Simulation summary

HSE06+D3(BJ) run on ZrPt2S2Se4 in P-3m1, #164 finished: calculated band gap = 0.2 eV
PBEsol run on CuAl2S3I in Cm, +4.5% uniaxial strain along [100] finished: calculated band gap = 1.4 eV
HSE03 run on Ni4Cu5Ru3 in P3m1 finished: calculated band gap = 0.0 eV
HSE06+D3 run on CO2 (carbon dioxide) in Pbcn, #60 finished: calculated band gap = 8.3 eV